DFT results

1. interstitial H in non-crystalline In-Zn oxide of metal ratio In:Zn = 1:1, 162-atom sample no. 3: HISS + transition-state theory with r2SCAN prefactors (remark: a learned potential made the glass; the activation energy is too high, to judge by measurements) log10 of the diffusivity's Arrhenius prefactor in cm²/s (charge +1, 100 to 400 °C) -0.6
2. interstitial H in non-crystalline In-Ga oxide of metal ratio In:Ga = 1:1, 180-atom sample no. 7: r2SCAN + transition-state theory (remark: a learned potential made the glass; the activation energy is too high, to judge by measurements) log10 of the diffusivity's Arrhenius prefactor in cm²/s (charge +1, 100 to 400 °C) -0.7
3. interstitial H in non-crystalline In-Ga oxide of metal ratio In:Ga = 1:5, 180-atom sample no. 2: HSE06 (relaxed in HSE06) + transition-state theory with r2SCAN prefactors (remark: a learned potential made the glass; the activation energy is too high, to judge by measurements) log10 of the diffusivity's Arrhenius prefactor in cm²/s (charge +1, 100 to 400 °C) -1.6
4. interstitial H in amorphous InGaZnO4, 168-atom sample no. 5: HSE06 (relaxed in HSE06) + transition-state theory with r2SCAN prefactors (remark: a learned potential made the glass; the activation energy is too high, to judge by measurements) log10 of the diffusivity's Arrhenius prefactor in cm²/s (charge +1, 100 to 400 °C) -1.8